Si0.5Ge0.5(100)-(2×1), with one H on each dimer atom, Ti atom (in C9H21O3Ti; bonded to 3 O, and to Si of the surface) of the adsorbed product of the step Si-H* + Ti(OiPr)4 → Si-Ti(OiPr)3* + iPrOH, coverage 0.82 per nm² / HSE06 ΔSCF on r2SCAN+rVV10 geometries (remark: not checked against measurements; one random arrangement of the alloy; the product may have lower forms; less sure, as electrons probably drifted into a level that the hole pulls down; less sure for a transition metal in a compound) / core-level Ti 2p3/2 binding-energy shift (relative to Ti bonded to 4 O in gaseous Ti(OiPr)4) -1.59 eV
HfF4(100) with one added HfF4 unit, reaction Hf* + 4 F* + 4 H2(g) → HfH4(g) + 4 HF(g) at the added Hf atom (originally bonded to 6 F), 1.52 nm² cell / ωB97M-V//r2SCAN+rVV10 (remark: r2SCAN+rVV10 missed its lab check on which materials etch) / net reaction energy per atom removed 11.18 eV
single Nb atom on freestanding 1T-HfS₂ monolayer with one S vacancy in the top S layer / RPBE on r2SCAN+rVV10 geometries (remark: not checked against measurements) / energy barrier for penetration through the sheet from above, measured from the landing site 2.12 eV / activation energy for passing through the sheet from below, starting from the landing site 2.52 eV
β-Si₃N₄ (0001) surface with NH₂ and NH densities of 6.0 and 6.0 nm⁻², respectively, reaction N-BCl2* + NH3 → N-BCl(NH2)* + HCl (co-reactant's ligand exchange; following N-H* + BCl3 → N-BCl2* + HCl; the grafted B is bonded to one NH of the surface), 1.50 nm² cell / ωB97M-V//r2SCAN+rVV10 with a CCSD(T) cluster correction (remark: r2SCAN+rVV10 missed its lab check on barriers) / activation barrier, largest rise from a minimum to a saddle 0.48 eV / ΔE‡_rev, largest rise from a minimum to a saddle 0.68 eV